Relaxed structures from a DFT study of Cr at the Σ5 (310)[001] symmetric tilt grain boundary in bcc Mo

They can include metastable forms and reference structures, such as a clean host or a free molecule. Learned potentials proposed many of the starting structures, and made any amorphous part.

A periodic cell (CrMo129, net moment 1.1 μB), relaxed in r2SCAN with the first 15 atoms held:
130
Lattice="7.8769 4.9818 0 -7.8769 4.9818 0 0 0 26.3914" pbc="T T T"
Mo -4.726 4.444 0
Mo -1.575 4.444 0
Mo 1.575 4.444 0
Mo 4.726 4.444 0
Mo 0 9.426 0
Mo -1.998 1.502 1.194
Mo 1.153 1.502 1.194
Mo -3.573 6.484 1.194
Mo -0.422 6.484 1.194
Mo 2.728 6.484 1.194
Mo -1.153 1.502 25.198
Mo 1.998 1.502 25.198
Mo -2.728 6.484 25.198
Mo 0.422 6.484 25.198
Mo 3.573 6.484 25.198
Mo -3.469 3.5 2.117
Mo -0.318 3.5 2.117
Mo 2.832 3.5 2.118
Mo -1.894 8.482 2.118
Mo 1.257 8.482 2.117
Mo -0.336 0.49 3.116
Mo -5.062 5.472 3.114
Mo -1.911 5.472 3.116
Mo 1.239 5.471 3.114
Mo 4.391 5.471 3.115
Mo -1.902 2.5 4.122
Mo 1.249 2.5 4.122
Mo -3.478 7.481 4.123
Mo -0.327 7.481 4.122
Mo 2.824 7.482 4.122
Mo -6.628 4.485 5.109
Mo -3.477 4.486 5.109
Mo -0.326 4.486 5.108
Mo 2.825 4.485 5.109
Mo 5.976 4.485 5.108
Mo -0.328 1.494 6.101
Mo -5.053 6.475 6.101
Mo -1.903 6.477 6.105
Mo 1.247 6.475 6.1
Mo 4.398 6.476 6.101
Mo -5.052 3.493 7.112
Mo -1.902 3.494 7.11
Mo 1.25 3.493 7.111
Mo 4.4 3.494 7.111
Mo -0.327 8.475 7.109
Mo -6.625 5.484 8.107
Mo -3.475 5.488 8.109
Mo -0.324 5.486 8.106
Mo 2.828 5.484 8.107
Mo 5.977 5.486 8.107
Mo -3.474 2.489 9.087
Mo -0.324 2.488 9.089
Mo 2.832 2.488 9.09
Mo -1.899 7.477 9.104
Mo 1.251 7.468 9.087
Mo -5.057 4.501 10.095
Mo -1.909 4.499 10.096
Mo 1.246 4.499 10.093
Mo 4.404 4.497 10.099
Mo -0.337 9.479 10.093
Mo -1.888 1.473 11.103
Mo 1.268 1.492 11.094
Mo -3.438 6.497 11.114
Mo -0.317 6.48 11.1
Mo 2.84 6.469 11.095
Mo -3.568 3.48 12.002
Mo -0.412 3.488 12.001
Mo 2.763 3.484 11.996
Cr -1.966 8.481 11.954
Mo 1.139 8.47 11.998
Mo -0.008 0.531 13.189
Mo 4.742 5.449 13.184
Mo -4.73 5.513 13.193
Mo -1.59 5.527 13.18
Mo 1.571 5.507 13.193
Mo -1.178 8.434 14.309
Mo 3.568 3.444 14.385
Mo -2.729 3.461 14.383
Mo 0.421 3.462 14.381
Mo 1.994 8.441 14.381
Mo -1.267 1.46 15.297
Mo 1.884 1.462 15.306
Mo -2.84 6.443 15.31
Mo 3.467 6.444 15.282
Mo 0.306 6.453 15.29
Mo -4.399 4.474 16.296
Mo -1.244 4.477 16.297
Mo 1.906 4.482 16.297
Mo 5.058 4.474 16.29
Mo 0.319 9.453 16.281
Mo -2.829 2.467 17.301
Mo 0.321 2.468 17.304
Mo 3.472 2.468 17.308
Mo -1.252 7.455 17.292
Mo 1.896 7.453 17.301
Mo -5.978 5.467 18.289
Mo -2.825 5.467 18.292
Mo 0.325 5.47 18.288
Mo 3.476 5.469 18.283
Mo 6.625 5.467 18.285
Mo -4.402 3.479 19.28
Mo -1.251 3.479 19.281
Mo 1.9 3.48 19.282
Mo 5.052 3.479 19.28
Mo 0.325 8.461 19.277
Mo 0.325 1.481 20.29
Mo -4.401 6.463 20.293
Mo -1.25 6.464 20.288
Mo 1.9 6.463 20.291
Mo 5.051 6.463 20.29
Mo -5.974 4.474 21.285
Mo -2.822 4.474 21.286
Mo 0.328 4.474 21.285
Mo 3.479 4.475 21.284
Mo 6.629 4.474 21.284
Mo -1.247 2.491 22.27
Mo 1.903 2.491 22.27
Mo -2.822 7.473 22.27
Mo 0.328 7.473 22.269
Mo 3.479 7.473 22.27
Mo 0.335 0.484 23.277
Mo -4.391 5.466 23.278
Mo -1.24 5.466 23.277
Mo 1.91 5.466 23.277
Mo 5.061 5.466 23.277
Mo -2.833 3.496 24.277
Mo 0.318 3.497 24.277
Mo 3.469 3.497 24.277
Mo -1.257 8.478 24.277
Mo 1.893 8.478 24.277

A periodic cell (CrMo129), relaxed in r2SCAN with the first 15 atoms held:
130
Lattice="7.8769 4.9818 0 -7.8769 4.9818 0 0 0 26.3914" pbc="T T T"
Mo -4.726 4.444 0
Mo -1.575 4.444 0
Mo 1.575 4.444 0
Mo 4.726 4.444 0
Mo 0 9.426 0
Mo -1.998 1.502 1.194
Mo 1.153 1.502 1.194
Mo -3.573 6.484 1.194
Mo -0.422 6.484 1.194
Mo 2.728 6.484 1.194
Mo -1.153 1.502 25.198
Mo 1.998 1.502 25.198
Mo -2.728 6.484 25.198
Mo 0.422 6.484 25.198
Mo 3.573 6.484 25.198
Mo -3.472 3.495 2.116
Mo -0.321 3.496 2.117
Mo 2.83 3.496 2.116
Mo -1.897 8.478 2.116
Mo 1.254 8.478 2.117
Mo -0.339 0.483 3.115
Mo -5.066 5.465 3.114
Mo -1.915 5.465 3.114
Mo 1.236 5.465 3.115
Mo 4.387 5.465 3.115
Mo -1.908 2.491 4.123
Mo 1.243 2.49 4.122
Mo -3.483 7.472 4.122
Mo -0.332 7.472 4.123
Mo 2.818 7.473 4.122
Mo -6.635 4.474 5.107
Mo -3.483 4.474 5.106
Mo -0.332 4.473 5.108
Mo 2.818 4.474 5.108
Mo 5.969 4.474 5.107
Mo -0.336 1.479 6.101
Mo -5.063 6.462 6.101
Mo -1.911 6.462 6.1
Mo 1.239 6.462 6.101
Mo 4.391 6.462 6.102
Mo -5.062 3.477 7.111
Mo -1.911 3.478 7.113
Mo 1.239 3.478 7.109
Mo 4.391 3.477 7.11
Mo -0.336 8.459 7.111
Mo -6.636 5.467 8.103
Mo -3.486 5.468 8.104
Mo -0.335 5.467 8.105
Mo 2.818 5.466 8.108
Mo 5.967 5.466 8.107
Mo -3.483 2.469 9.092
Mo -0.33 2.469 9.087
Mo 2.832 2.459 9.098
Mo -1.919 7.445 9.091
Mo 1.242 7.452 9.086
Mo -5.058 4.49 10.093
Mo -1.933 4.498 10.098
Mo 1.233 4.48 10.092
Mo 4.379 4.463 10.093
Mo -0.351 9.454 10.098
Cr -3.475 6.437 11.014
Mo -1.89 1.461 11.098
Mo 1.277 1.468 11.078
Mo -0.339 6.448 11.081
Mo 2.831 6.455 11.098
Mo 2.741 3.438 12.002
Mo -3.57 3.506 11.998
Mo -0.417 3.47 12
Mo -2.065 8.363 12.005
Mo 1.141 8.454 12.006
Mo -4.67 5.603 13.122
Mo 0.013 0.534 13.191
Mo -1.587 5.517 13.184
Mo 1.569 5.502 13.191
Mo 4.727 5.489 13.184
Mo -2.726 3.479 14.385
Mo 0.423 3.478 14.388
Mo 3.564 3.487 14.399
Mo -1.157 8.467 14.374
Mo 2.014 8.486 14.367
Mo -1.252 1.486 15.297
Mo 1.905 1.492 15.297
Mo -2.826 6.474 15.297
Mo 0.326 6.474 15.292
Mo 3.473 6.474 15.286
Mo -4.385 4.503 16.29
Mo -1.235 4.499 16.3
Mo 1.914 4.504 16.305
Mo 5.068 4.501 16.302
Mo 0.345 9.482 16.289
Mo -2.817 2.49 17.304
Mo 0.334 2.488 17.305
Mo 3.485 2.491 17.308
Mo -1.239 7.473 17.302
Mo 1.911 7.475 17.298
Mo -5.966 5.487 18.289
Mo -2.816 5.487 18.29
Mo 0.335 5.488 18.288
Mo 3.485 5.489 18.289
Mo 6.638 5.487 18.289
Mo -4.393 3.496 19.28
Mo -1.242 3.495 19.284
Mo 1.909 3.496 19.285
Mo 5.06 3.495 19.283
Mo 0.334 8.477 19.28
Mo 0.333 1.495 20.292
Mo -4.393 6.477 20.294
Mo -1.243 6.477 20.292
Mo 1.908 6.478 20.291
Mo 5.059 6.477 20.292
Mo -5.967 4.485 21.285
Mo -2.816 4.485 21.285
Mo 0.334 4.486 21.286
Mo 3.485 4.486 21.286
Mo 6.636 4.485 21.286
Mo -1.243 2.5 22.272
Mo 1.908 2.5 22.272
Mo -2.818 7.482 22.271
Mo 0.333 7.482 22.271
Mo 3.483 7.482 22.271
Mo 0.338 0.491 23.278
Mo -4.388 5.472 23.278
Mo -1.238 5.472 23.277
Mo 1.913 5.473 23.277
Mo 5.064 5.472 23.277
Mo -2.832 3.5 24.277
Mo 0.319 3.5 24.278
Mo 3.47 3.5 24.277
Mo -1.256 8.482 24.277
Mo 1.895 8.482 24.277

A periodic cell (CrMo129), relaxed in r2SCAN with the first 15 atoms held:
130
Lattice="7.8769 4.9818 0 -7.8769 4.9818 0 0 0 26.3914" pbc="T T T"
Mo -4.726 4.444 0
Mo -1.575 4.444 0
Mo 1.575 4.444 0
Mo 4.726 4.444 0
Mo 0 9.426 0
Mo -1.998 1.502 1.194
Mo 1.153 1.502 1.194
Mo -3.573 6.484 1.194
Mo -0.422 6.484 1.194
Mo 2.728 6.484 1.194
Mo -1.153 1.502 25.198
Mo 1.998 1.502 25.198
Mo -2.728 6.484 25.198
Mo 0.422 6.484 25.198
Mo 3.573 6.484 25.198
Mo -3.471 3.498 2.117
Mo -0.32 3.498 2.117
Mo 2.831 3.498 2.117
Mo -1.895 8.479 2.117
Mo 1.255 8.479 2.117
Mo -0.337 0.486 3.114
Mo -5.064 5.468 3.115
Mo -1.913 5.468 3.115
Mo 1.238 5.468 3.115
Mo 4.389 5.468 3.114
Mo -1.905 2.495 4.122
Mo 1.246 2.494 4.122
Mo -3.48 7.476 4.122
Mo -0.329 7.477 4.125
Mo 2.822 7.476 4.122
Mo -6.631 4.479 5.108
Mo -3.48 4.479 5.107
Mo -0.329 4.479 5.106
Mo 2.821 4.479 5.106
Mo 5.973 4.479 5.107
Mo -0.332 1.485 6.101
Mo -5.058 6.468 6.099
Mo -1.907 6.469 6.101
Mo 1.244 6.469 6.101
Mo 4.395 6.468 6.099
Mo -5.059 3.487 7.109
Mo -1.906 3.484 7.108
Mo 1.245 3.483 7.107
Mo 4.399 3.487 7.108
Mo -0.33 8.473 7.122
Mo -6.646 5.466 8.116
Mo -3.482 5.478 8.102
Mo -0.329 5.476 8.103
Mo 2.825 5.477 8.099
Mo 5.987 5.468 8.111
Mo -3.479 2.478 9.08
Mo -0.327 2.462 9.084
Mo 2.825 2.478 9.081
Mo -1.889 7.479 9.087
Mo 1.234 7.477 9.087
Mo -5.08 4.491 10.082
Mo -1.916 4.49 10.087
Mo 1.241 4.489 10.086
Mo 4.405 4.491 10.08
Cr -0.341 9.47 10.075
Mo -1.869 1.456 11.063
Mo 1.245 1.463 11.068
Mo -3.465 6.469 11.087
Mo -0.315 6.476 11.076
Mo 2.837 6.466 11.082
Mo -3.575 3.474 11.997
Mo -0.421 3.472 11.996
Mo 2.736 3.478 11.995
Mo -1.956 8.48 11.965
Mo 1.131 8.485 11.962
Mo 0.002 0.534 13.183
Mo -4.731 5.515 13.184
Mo -1.58 5.519 13.187
Mo 1.574 5.516 13.181
Mo 4.74 5.511 13.179
Mo -2.73 3.474 14.381
Mo 0.423 3.477 14.382
Mo 3.574 3.471 14.378
Mo -1.153 8.449 14.371
Mo 1.992 8.452 14.365
Mo -1.256 1.477 15.297
Mo 1.893 1.477 15.3
Mo -2.833 6.458 15.302
Mo 0.317 6.46 15.299
Mo 3.469 6.46 15.293
Mo -4.394 4.488 16.294
Mo -1.24 4.49 16.298
Mo 1.913 4.491 16.297
Mo 5.063 4.49 16.295
Mo 0.335 9.47 16.294
Mo -2.823 2.481 17.303
Mo 0.329 2.481 17.304
Mo 3.479 2.481 17.304
Mo -1.247 7.464 17.303
Mo 1.904 7.464 17.301
Mo -5.972 5.478 18.289
Mo -2.821 5.478 18.291
Mo 0.33 5.479 18.29
Mo 3.481 5.478 18.288
Mo 6.631 5.478 18.289
Mo -4.397 3.488 19.282
Mo -1.246 3.488 19.283
Mo 1.905 3.488 19.282
Mo 5.055 3.488 19.282
Mo 0.329 8.47 19.282
Mo 0.329 1.488 20.292
Mo -4.397 6.47 20.292
Mo -1.246 6.47 20.292
Mo 1.905 6.471 20.291
Mo 5.055 6.47 20.292
Mo -5.97 4.48 21.286
Mo -2.82 4.48 21.286
Mo 0.331 4.48 21.286
Mo 3.482 4.48 21.286
Mo 6.633 4.48 21.286
Mo -1.245 2.496 22.271
Mo 1.906 2.496 22.271
Mo -2.82 7.478 22.271
Mo 0.331 7.478 22.271
Mo 3.481 7.478 22.271
Mo 0.337 0.487 23.278
Mo -4.39 5.469 23.278
Mo -1.239 5.469 23.278
Mo 1.912 5.469 23.278
Mo 5.062 5.469 23.278
Mo -2.832 3.498 24.278
Mo 0.319 3.498 24.277
Mo 3.469 3.498 24.278
Mo -1.257 8.48 24.277
Mo 1.894 8.48 24.278

A periodic cell (CrMo129, net moment 2 μB), relaxed in r2SCAN with the first 15 atoms held:
130
Lattice="7.8769 4.9818 0 -7.8769 4.9818 0 0 0 26.3914" pbc="T T T"
Mo -4.726 4.444 0
Mo -1.575 4.444 0
Mo 1.575 4.444 0
Mo 4.726 4.444 0
Mo 0 9.426 0
Mo -1.998 1.502 1.194
Mo 1.153 1.502 1.194
Mo -3.573 6.484 1.194
Mo -0.422 6.484 1.194
Mo 2.728 6.484 1.194
Mo -1.153 1.502 25.198
Mo 1.998 1.502 25.198
Mo -2.728 6.484 25.198
Mo 0.422 6.484 25.198
Mo 3.573 6.484 25.198
Mo -3.471 3.498 2.115
Mo -0.32 3.498 2.116
Mo 2.83 3.498 2.115
Mo -1.896 8.479 2.114
Mo 1.255 8.48 2.115
Mo -0.338 0.486 3.113
Mo -5.064 5.469 3.113
Mo -1.914 5.468 3.113
Mo 1.237 5.468 3.113
Mo 4.388 5.468 3.113
Mo -1.906 2.496 4.12
Mo 1.244 2.495 4.119
Mo -3.482 7.477 4.12
Mo -0.331 7.477 4.12
Mo 2.82 7.477 4.119
Mo -6.632 4.481 5.105
Mo -3.482 4.48 5.104
Mo -0.331 4.479 5.105
Mo 2.82 4.481 5.104
Mo 5.971 4.48 5.104
Mo -0.334 1.487 6.098
Mo -5.06 6.471 6.098
Mo -1.909 6.469 6.096
Mo 1.242 6.47 6.098
Mo 4.392 6.47 6.098
Mo -5.06 3.487 7.104
Mo -1.909 3.488 7.11
Mo 1.241 3.487 7.107
Mo 4.393 3.487 7.108
Mo -0.334 8.468 7.107
Mo -6.634 5.478 8.103
Mo -3.481 5.475 8.099
Mo -0.332 5.476 8.1
Mo 2.818 5.478 8.104
Mo 5.971 5.478 8.102
Mo -3.483 2.48 9.083
Mo -0.33 2.481 9.086
Mo 2.82 2.481 9.085
Mo -1.904 7.461 9.082
Mo 1.244 7.461 9.084
Mo -5.068 4.487 10.088
Mo -1.914 4.491 10.103
Mo 1.233 4.49 10.094
Mo 4.388 4.492 10.091
Mo -0.341 9.471 10.089
Mo -1.892 1.479 11.098
Mo 1.251 1.478 11.092
Mo -3.479 6.457 11.077
Mo -0.322 6.46 11.084
Mo 2.835 6.461 11.094
Mo -3.57 3.476 12.011
Mo -0.414 3.473 12.006
Mo 2.731 3.478 12.004
Mo -1.997 8.44 12.003
Mo 1.149 8.447 12.006
Mo 0.005 0.519 13.197
Mo -4.705 5.503 13.199
Mo 1.556 5.502 13.192
Mo 4.724 5.5 13.193
Cr -1.576 5.574 13.194
Mo -2.734 3.471 14.387
Mo 0.421 3.473 14.383
Mo 3.578 3.462 14.388
Mo -1.152 8.436 14.389
Mo 1.998 8.457 14.389
Mo -1.258 1.478 15.295
Mo 1.893 1.478 15.299
Mo -2.827 6.459 15.309
Mo 0.33 6.456 15.315
Mo 3.477 6.46 15.3
Mo -4.385 4.492 16.298
Mo -1.237 4.491 16.29
Mo 1.916 4.489 16.304
Mo 5.066 4.49 16.303
Mo 0.336 9.475 16.301
Mo -2.82 2.482 17.305
Mo 0.333 2.481 17.309
Mo 3.483 2.479 17.308
Mo -1.246 7.461 17.31
Mo 1.907 7.464 17.306
Mo -5.968 5.478 18.29
Mo -2.817 5.477 18.295
Mo 0.331 5.476 18.295
Mo 3.484 5.478 18.291
Mo 6.634 5.479 18.292
Mo -4.394 3.487 19.286
Mo -1.244 3.488 19.282
Mo 1.908 3.487 19.288
Mo 5.058 3.487 19.285
Mo 0.331 8.469 19.284
Mo 0.332 1.488 20.294
Mo -4.394 6.47 20.294
Mo -1.244 6.47 20.296
Mo 1.907 6.471 20.294
Mo 5.058 6.469 20.294
Mo -5.969 4.48 21.288
Mo -2.818 4.479 21.287
Mo 0.333 4.479 21.288
Mo 3.483 4.481 21.288
Mo 6.634 4.48 21.289
Mo -1.244 2.496 22.272
Mo 1.907 2.495 22.273
Mo -2.819 7.477 22.273
Mo 0.332 7.477 22.272
Mo 3.483 7.477 22.273
Mo 0.338 0.487 23.279
Mo -4.389 5.469 23.279
Mo -1.238 5.468 23.279
Mo 1.913 5.469 23.279
Mo 5.063 5.468 23.279
Mo -2.831 3.498 24.279
Mo 0.319 3.498 24.279
Mo 3.47 3.498 24.279
Mo -1.255 8.479 24.279
Mo 1.895 8.479 24.278

A periodic cell (CrMo130), relaxed in r2SCAN with the first 15 atoms held:
131
Lattice="7.8769 4.9818 0 -7.8769 4.9818 0 0 0 26.3914" pbc="T T T"
Mo -4.726 4.444 0
Mo -1.575 4.444 0
Mo 1.575 4.444 0
Mo 4.726 4.444 0
Mo 0 9.426 0
Mo -1.998 1.502 1.194
Mo 1.153 1.502 1.194
Mo -3.573 6.484 1.194
Mo -0.422 6.484 1.194
Mo 2.728 6.484 1.194
Mo -1.153 1.502 25.198
Mo 1.998 1.502 25.198
Mo -2.728 6.484 25.198
Mo 0.422 6.484 25.198
Mo 3.573 6.484 25.198
Mo -3.458 3.497 2.102
Mo -0.308 3.497 2.1
Mo 2.842 3.497 2.099
Mo -1.883 8.479 2.1
Mo 1.269 8.478 2.099
Mo -0.323 0.488 3.094
Mo -5.051 5.469 3.095
Mo -1.899 5.468 3.097
Mo 1.252 5.467 3.098
Mo 4.402 5.469 3.097
Mo -1.883 2.497 4.098
Mo 1.268 2.497 4.098
Mo -3.458 7.478 4.094
Mo -0.307 7.48 4.099
Mo 2.842 7.48 4.099
Mo -6.604 4.48 5.075
Mo -3.452 4.482 5.081
Mo -0.301 4.484 5.08
Mo 2.85 4.483 5.078
Mo 6 4.483 5.079
Mo -0.295 1.491 6.062
Mo -5.023 6.471 6.063
Mo -1.871 6.473 6.067
Mo 1.276 6.475 6.07
Mo 4.427 6.476 6.067
Mo -5.021 3.49 7.075
Mo -1.87 3.492 7.072
Mo 1.281 3.494 7.068
Mo 4.439 3.49 7.054
Mo -0.291 8.47 7.076
Mo -6.584 5.476 8.045
Mo -3.43 5.481 8.064
Mo -0.288 5.483 8.072
Mo 2.861 5.489 8.062
Mo 6.021 5.489 8.055
Mo -3.437 2.493 9.043
Mo -0.288 2.489 9.037
Mo 2.873 2.484 9.015
Mo -1.845 7.464 9.038
Mo 1.293 7.464 9.057
Mo 1.286 4.495 10.036
Mo 4.486 4.526 9.981
Mo -0.283 9.461 10.049
Mo -5.004 4.477 10.052
Mo -1.866 4.488 10.055
Mo 1.301 1.432 10.952
Mo -3.395 6.434 11.031
Mo -1.839 1.493 11.063
Mo -0.266 6.455 11.08
Mo 2.864 6.476 11.074
Mo 3.04 3.566 11.777
Mo -0.379 3.494 11.937
Mo -3.524 3.459 11.994
Mo -1.901 8.46 11.968
Mo 1.199 8.471 11.986
Mo -4.704 5.529 13.148
Mo -0.016 0.548 13.243
Cr 1.582 2.591 13.193
Mo 1.577 5.45 13.195
Mo -1.585 5.525 13.203
Mo 4.74 5.526 13.189
Mo -2.82 3.476 14.424
Mo -1.2 8.443 14.398
Mo 1.954 8.469 14.408
Mo 3.525 3.494 14.461
Mo 0.122 3.566 14.614
Mo -2.886 6.476 15.328
Mo 0.288 6.478 15.318
Mo 3.419 6.457 15.312
Mo 1.851 1.432 15.441
Mo -1.328 1.455 15.359
Mo -4.443 4.481 16.344
Mo 5.015 4.49 16.336
Mo 0.277 9.462 16.34
Mo -1.335 4.528 16.408
Mo 1.865 4.498 16.359
Mo -1.289 7.476 17.347
Mo 1.858 7.466 17.336
Mo -2.879 2.484 17.354
Mo 0.28 2.485 17.376
Mo 3.441 2.491 17.356
Mo -6.017 5.478 18.349
Mo -2.868 5.49 18.337
Mo 0.291 5.491 18.331
Mo 3.441 5.486 18.322
Mo 6.582 5.483 18.329
Mo -4.437 3.49 19.316
Mo -1.289 3.492 19.338
Mo 1.869 3.495 19.324
Mo 5.021 3.494 19.32
Mo 0.294 8.473 19.316
Mo 0.296 1.49 20.328
Mo -4.432 6.475 20.33
Mo -1.278 6.477 20.324
Mo 1.873 6.476 20.322
Mo 5.021 6.474 20.325
Mo -5.997 4.48 21.317
Mo -2.847 4.484 21.312
Mo 0.304 4.483 21.314
Mo 3.455 4.484 21.312
Mo 6.606 4.483 21.311
Mo -1.267 2.497 22.299
Mo 1.884 2.498 22.295
Mo -2.842 7.479 22.294
Mo 0.309 7.481 22.293
Mo 3.458 7.481 22.293
Mo 0.324 0.488 23.297
Mo -4.403 5.469 23.298
Mo -1.252 5.47 23.294
Mo 1.899 5.469 23.294
Mo 5.05 5.468 23.294
Mo -2.844 3.498 24.292
Mo 0.308 3.498 24.294
Mo 3.458 3.497 24.294
Mo -1.269 8.48 24.291
Mo 1.883 8.478 24.296

A periodic cell (CrMo130), relaxed in r2SCAN with the first 15 atoms held:
131
Lattice="7.8769 4.9818 0 -7.8769 4.9818 0 0 0 26.3914" pbc="T T T"
Mo -4.726 4.444 0
Mo -1.575 4.444 0
Mo 1.575 4.444 0
Mo 4.726 4.444 0
Mo 0 9.426 0
Mo -1.998 1.502 1.194
Mo 1.153 1.502 1.194
Mo -3.573 6.484 1.194
Mo -0.422 6.484 1.194
Mo 2.728 6.484 1.194
Mo -1.153 1.502 25.198
Mo 1.998 1.502 25.198
Mo -2.728 6.484 25.198
Mo 0.422 6.484 25.198
Mo 3.573 6.484 25.198
Mo -3.489 3.487 2.102
Mo -0.338 3.487 2.1
Mo 2.813 3.487 2.101
Mo -1.914 8.469 2.101
Mo 1.237 8.469 2.099
Mo -0.368 0.471 3.093
Mo -5.093 5.452 3.092
Mo -1.942 5.452 3.094
Mo 1.209 5.452 3.096
Mo 4.36 5.452 3.096
Mo -1.949 2.476 4.101
Mo 1.201 2.474 4.099
Mo -3.524 7.457 4.102
Mo -0.374 7.457 4.103
Mo 2.777 7.454 4.098
Mo -6.689 4.451 5.071
Mo -3.537 4.454 5.075
Mo -0.383 4.454 5.075
Mo 2.768 4.456 5.08
Mo 5.915 4.456 5.08
Mo -0.4 1.458 6.063
Mo -5.123 6.44 6.064
Mo -1.973 6.441 6.063
Mo 1.178 6.44 6.07
Mo 4.329 6.437 6.074
Mo -5.138 3.445 7.062
Mo -1.991 3.454 7.074
Mo 1.168 3.455 7.067
Mo 4.319 3.452 7.08
Mo -0.413 8.429 7.077
Mo -6.728 5.427 8.027
Mo -3.57 5.429 8.048
Mo -0.414 5.429 8.05
Mo 2.74 5.436 8.073
Mo 5.875 5.439 8.066
Mo 2.73 2.445 9.023
Mo -0.449 2.459 9.023
Mo -2.004 7.422 9.037
Mo 1.148 7.414 9.045
Mo -3.582 2.431 9.055
Mo -5.197 4.396 10.005
Mo -2.033 4.441 10.063
Mo 1.165 4.44 10.053
Mo 4.295 4.419 10.091
Mo -0.476 9.393 10.058
Mo 1.045 1.478 10.863
Mo -2.017 1.463 11.036
Mo -3.6 6.363 10.985
Mo -0.403 6.368 10.983
Mo 2.755 6.409 11.054
Mo -3.753 3.484 12.034
Mo -0.496 3.501 11.993
Mo 2.663 3.334 12.065
Mo -2.141 8.34 12.066
Mo 0.937 8.306 12.052
Cr -5.727 5.363 12.576
Mo -0.242 0.666 13.131
Mo 1.673 5.512 13.231
Mo 4.712 5.528 13.176
Mo -1.222 5.634 13.3
Mo -3.833 5.905 13.59
Mo -2.589 3.492 14.374
Mo 0.522 3.463 14.39
Mo -1.106 8.538 14.426
Mo 2.154 8.551 14.392
Mo 3.623 3.574 14.465
Mo 2.026 1.522 15.307
Mo 0.46 6.543 15.345
Mo 3.571 6.54 15.337
Mo -1.178 1.52 15.387
Mo -2.604 6.585 15.561
Mo -4.25 4.541 16.343
Mo 1.995 4.545 16.345
Mo 0.458 9.533 16.314
Mo -1.106 4.516 16.352
Mo 5.151 4.568 16.375
Mo 0.428 2.526 17.348
Mo 2.012 7.521 17.341
Mo -2.726 2.542 17.353
Mo 3.566 2.541 17.378
Mo -1.114 7.532 17.383
Mo -5.879 5.529 18.319
Mo 0.429 5.524 18.333
Mo 3.568 5.53 18.331
Mo 6.726 5.52 18.339
Mo -2.722 5.515 18.375
Mo -4.314 3.53 19.319
Mo -1.163 3.523 19.324
Mo 1.98 3.528 19.323
Mo 5.136 3.532 19.336
Mo 0.42 8.517 19.321
Mo 0.397 1.523 20.326
Mo -4.333 6.505 20.332
Mo -1.176 6.506 20.333
Mo 1.971 6.504 20.326
Mo 5.121 6.506 20.326
Mo -5.914 4.509 21.311
Mo -2.765 4.503 21.326
Mo 0.387 4.507 21.314
Mo 3.535 4.51 21.315
Mo 6.687 4.508 21.319
Mo -1.2 2.517 22.295
Mo 1.95 2.517 22.294
Mo -2.777 7.499 22.298
Mo 0.377 7.5 22.294
Mo 3.526 7.5 22.294
Mo 0.365 0.501 23.294
Mo -4.36 5.484 23.297
Mo -1.209 5.483 23.299
Mo 1.941 5.483 23.295
Mo 5.092 5.483 23.294
Mo -2.817 3.502 24.296
Mo 0.334 3.503 24.293
Mo 3.486 3.505 24.29
Mo -1.24 8.486 24.293
Mo 1.91 8.487 24.289
